DFT results

* YPd3Zn2 (space group P6/mmm): r2SCAN nearest neighbours (Pd–Zn) 2.54 Å, nearest neighbours (Y–Zn) 3.17 Å
* Sr3Ce2PaN6 (space group C2/m): r2SCAN nearest neighbours (Pa–N) 2.35 Å, nearest neighbours (Ce–N) 2.49 Å, nearest neighbours (Sr–N) 2.70 Å
* Ca2As3 (space group P2/c): r2SCAN nearest neighbours (As–As) 2.47 Å, nearest neighbours (Ca–As) 2.92 Å
* Nb3Rh3Pt2 (space group Pmmm): r2SCAN nearest neighbours (Nb–Rh) 2.73 Å, nearest neighbours (Rh–Pt) 2.76 Å
* Tb2Cu(SO4)2(OH)4 (space group P21/c): r2SCAN+U nearest neighbours (H–O) 0.97 Å, nearest neighbours (S–O) 1.45 Å, nearest neighbours (Cu–O) 1.95 Å, nearest neighbours (Tb–O) 2.34 Å
* Sc2Mo2C3 (space group C2/m): r2SCAN nearest neighbours (Mo–C) 2.04 Å, nearest neighbours (Sc–C) 2.29 Å
* Ba2SbO4 (space group I4/mmm): r2SCAN nearest neighbours (Sb–O) 2.12 Å, nearest neighbours (Ba–O) 2.60 Å
* Sr2Pd3Ag (space group R-3m): r2SCAN nearest neighbours (Pd–Ag) 2.78 Å, nearest neighbours (Sr–Pd) 3.26 Å
* BaDy2NiO5 (space group Immm): r2SCAN+U nearest neighbours (Ni–O) 1.88 Å, nearest neighbours (Dy–O) 2.24 Å, nearest neighbours (Ba–O) 2.88 Å
* Mg2Pt5B (space group I4mm): r2SCAN nearest neighbours (Pt–B) 2.05 Å, nearest neighbours (Mg–Pt) 2.80 Å
* Gd4O4(BO3)Cl (space group P21/c): r2SCAN nearest neighbours (B–O) 1.37 Å, nearest neighbours (Gd–O) 2.23 Å, nearest neighbours (Gd–Cl) 2.93 Å
* CrNi5 (space group Cmmm): r2SCAN nearest neighbours (Ni–Ni) 2.45 Å, nearest neighbours (Cr–Ni) 2.48 Å
* Hf4TlInC2 (space group P-6m2): r2SCAN nearest neighbours (Hf–C) 2.27 Å, nearest neighbours (Hf–In) 3.13 Å, nearest neighbours (Hf–Tl) 3.14 Å
* YMg2Pt (space group Cmcm): r2SCAN nearest neighbours (Mg–Pt) 2.76 Å, nearest neighbours (Y–Pt) 2.94 Å
* ThCr2Si2-type CeNi2As2: r2SCAN nearest neighbours (Ni–As) 2.35 Å, nearest neighbours (Ce–As) 3.18 Å
* CaMgSnCl6 (space group P-31c): r2SCAN+rVV10 nearest neighbours (Mg–Cl) 2.51 Å, nearest neighbours (Ca–Cl) 2.71 Å, nearest neighbours (Sn–Cl) 2.85 Å